First-principles data

Compound	Case	Functional	Remark	C 1s core ionization energy (relative to the vacuum level of the surface with no adsorbate, calibrated using one experimental peak) [eV]
hydroxylated α-cristobalite SiO2(101) (single silanols, 4.9 OH/nm²)	C atom (in C8H23HfN4; bonded to 3 H and C; one of 2 alike) of the adsorbed product of the step O-Hf(NEtMe)3* + Me2NNH2 → O-Hf(NEtMe)2(NHNMe2)* + HNEtMe (earlier: Hf(NEtMe)4 binds at O-H and loses NEtMe as HNEtMe), coverage 0.61 × 10¹⁴ cm⁻²	PBEsol ΔSCF on r²SCAN+rVV10 geometries	its lab check passed, but had no case like this; the product may have lower forms	289.66